Formula  Space group  System  Method  Remark  Result
AgSn2Th(001) slab  I4/mmm  -  r2SCAN  -  surface energy per unit area 1.04 J m⁻²
Cu2Te3Ti  C2/m  wavelength: 500, thickness: 10  r2SCAN+rVV10  only rough, in a semimetal  ωp,mid/ωp,max (principal values) 0.40
ZnIn2Se4  I-4  -  r2SCAN+rVV10  -  BTE-calculated LTC along the a axis at 300 K using r2SCAN 4.74 W/(m K); lattice thermal conductivity along the b axis at 300 K (BTE, r2SCAN) 4.74 W/(m K); κL,c(300 K) from DFT (r2SCAN) + phonon BTE 5.14 W/(m K); Λ at κ_cum/κL = 0.5 (r2SCAN phonon BTE, 300 K) 68.5 nm; average lattice thermal conductivity κL at 300 K without isotope scattering (Boltzmann transport equation, r2SCAN) 4.96 W/(m K); fractional four-phonon contribution to the inverse lifetime of heat-carrying phonons at 300 K from Boltzmann transport theory at the r2SCAN level 10.1 %
Cd3STe2  Cmc2_1  light: sun, lifetime: 1, gap: HSE06, bands: semilocal  AMSET (on r2SCAN's bands)  -  μn in the cell 436.5 cm²/(V s); hole mobility (μh) of the cell's absorber 18.8 cm²/(V s)